CeRuPO (space group P4/nmm), at 20 GPa by LDA (remark: doubtful: the average over energy may be far from the value at the Fermi level itself, and can even change the other way) → density of electronic states g(E) within roughly 0.2 eV on either side of the Fermi level 0.893 states/eV per atom
CaBrCl (space group P2/m), -2.4% biaxial strain in the (001) plane by PBEsol → calculated smallest valence-to-conduction band gap at the same k-point 4.639 eV
TiTaRuAl (space group P4mm), on the lattice of TiTaRuCo by r²SCAN → calculated band gap 0.0 eV
MoFeP (space group Pnma), +0.5% uniaxial strain along [001] by PET-OMAD-S (machine-learned potential) → mean atomic volume 12 A^3/atom